According to r2SCAN meta-GGA, the (001) surface of Pt2RhSb [P4/mmm] (ending in half a plane of RhSb over 2 Pt) has a surface formation energy of 1.40 J/m².

According to r2SCAN meta-GGA, the Y6VO12(21-34) surface [R-3, no. 148] (terminated by Y6VO12 over Y6VO12) has a surface formation energy of 0.94 J/m².

According to r2SCAN meta-GGA, the Ag2Cu(NO3)4(0 1 1) surface [P-1, no. 2] (terminated by 2 O over O) has a surface formation energy of 0.12 J/m².

At the r2SCAN meta-GGA level, a (1 1 0)-oriented surface of diopside (CaMgSi2O6) [C2/c, no. 15] (terminated by O over Mg) shows a surface formation energy of 1.07 J/m².

At the r2SCAN meta-GGA level, the (111) surface of C15 CaPd2 [Fd-3m] (ending in half a plane of Pd over Ca) shows a surface formation energy of 1.23 J/m².

At the r2SCAN meta-GGA level, the Mn2Ga2Ge(0 0 1) surface [C2/m, no. 12] (terminated by Ga over Mn) shows a surface formation energy of 1.20 J/m².

At the r2SCAN meta-GGA level, the (102) surface of YPdGa2Al4 [P4/mmm] (ending in Al over Ga) shows a surface formation energy of 1.08 J/m².

At the r2SCAN meta-GGA level, the Li5NBr2(0 1 1) surface [Immm, no. 71] (terminated by LiBr over Li) shows a surface formation energy of 0.32 J/m².

At the r2SCAN meta-GGA level, the Co2Ni7(10-10) surface [P-31m, no. 162] (terminated by half a plane of Ni over CoNi2) shows a surface formation energy of 2.59 J/m².

At the r2SCAN meta-GGA level, the Na2ZnCl4(1 1 0) surface [Pnma, no. 62] (terminated by 2 Cl over ZnCl) shows a surface formation energy of 0.30 J/m².

According to r2SCAN meta-GGA, the HfGeSe(0 0 1) surface [P4/nmm, no. 129] (terminated by Se over Hf) has a surface formation energy of 0.27 J/m².

At the r2SCAN meta-GGA level, the Sr5Ga6O14(0 0 1) surface [P2_1/c, no. 14] (terminated by half a plane of Sr over Sr) shows a surface formation energy of 1.08 J/m².

According to r2SCAN meta-GGA, the orthorhombic NaNH2(1 1 1) surface (terminated by H over H and N) has a surface formation energy of 0.20 J/m².

At the r2SCAN meta-GGA level, the BaCuTe2O7(0 1 0) surface [Ama2, no. 40] (terminated by half a plane of O over O) shows a surface formation energy of 0.65 J/m².

At the r2SCAN+rVV10 level, the (01-111) surface of beta-As2Te3 [R-3m] (ending in Te over As) shows a surface formation energy of 0.29 J/m².

According to r2SCAN meta-GGA, the Er3FeSi3(0 1 0) surface [C2/m, no. 12] (terminated by Er3FeSi3 over Er3FeSi3) has a surface formation energy of 1.76 J/m².

According to r2SCAN meta-GGA, the Cr3Si(1 0 0) surface [Pm-3n, no. 223] (terminated by half a plane of Cr over Cr2Si) has a surface formation energy of 2.37 J/m².

According to r2SCAN meta-GGA, the YFe2B2(1 0 1) surface [I4/mmm, no. 139] (terminated by B over Fe) has a surface formation energy of 2.40 J/m².

At the r2SCAN meta-GGA level, the Y3Si2O8Cl(1 1 0) surface [Pnma, no. 62] (terminated by 2 O (out of O3Cl) over OCl (out of O3Cl) and O) shows a surface formation energy of 1.12 J/m².

According to r2SCAN meta-GGA, the (110) surface of NaCaAsO4 [Pnma] (ending in 2 O over AsO) has a surface formation energy of 1.04 J/m².

At the r2SCAN meta-GGA level, the VSbO4(1 0 0) surface [I4_1md, no. 109] (terminated by O over VSbO2) shows a surface formation energy of 0.90 J/m².

According to r2SCAN meta-GGA, the MnPd2(1 0 0) surface [Pnma, no. 62] (terminated by Pd over MnPd) has a surface formation energy of 1.73 J/m².

According to r2SCAN meta-GGA, the Sc2Zr3C4(1 0 1) surface [C2/m, no. 12] (terminated by Sc2Zr3C4 over Sc2Zr3C4) has a surface formation energy of 1.53 J/m².

According to r2SCAN meta-GGA, the Ti2Co6B(1 1 1) surface [Fm-3m, no. 225] (terminated by TiCo3 over B) has a surface formation energy of 2.68 J/m².